Simulation summary

Within a calculation of masses (PBEsol's bands fitted to HSE06's, without spin-orbit coupling), Ca2ThAs2Br2 (R-3m) (carriers: electrons) is found to have a least vertical distance from the electrons' band to the next, near its edge, in HSE06 of 1.62 eV and a least vertical distance from the electrons' band to the next, near its edge, in HSE06, up to 5 eV of 1.62 eV.
Within a calculation of masses (PBEsol's bands fitted to HSE06's, without spin-orbit coupling), AcGaO3 (Pm-3m) (carriers: electrons) is found to have a least vertical distance from the electrons' band to the next, near its edge, in HSE06 of 0.40 eV.
chalcopyrite ZnSiAs2 (carriers: both) was studied in a calculation of masses (PBEsol's bands fitted to HSE06's, with spin-orbit coupling), where its least vertical distance from the electrons' band to the next, near its edge, in HSE06 equals 0.17 eV, its mean hole mass in HSE06 equals 0.37 mₑ, its hole mass in HSE06, in the lightest direction equals 0.29 mₑ, its hole mass in HSE06, in the heaviest direction equals 0.42 mₑ, its density-of-states mass of the holes in HSE06 equals 0.35 mₑ and its assured density-of-states mass of the holes in HSE06 equals 0.35 mₑ.
Within a calculation of masses (PBEsol's bands fitted to HSE06's, without spin-orbit coupling), SrAl2Te4 (I422) (carriers: electrons) is found to have a least vertical distance from the electrons' band to the next, near its edge, in HSE06 of 1.47 eV.